Within r²SCAN, LuAsP₄ in P2₁/m, no. 11 is found to have an electron band mass of 0.43 m_0. BaRhBiSb in P4/nmm, no. 129 was studied in r2SCAN+rVV10, where its color coordinate L* equals 73, its a* value equals 8, its CIE 1976 b* coordinate equals 5 and its CIE 1976 a,b chroma equals 10.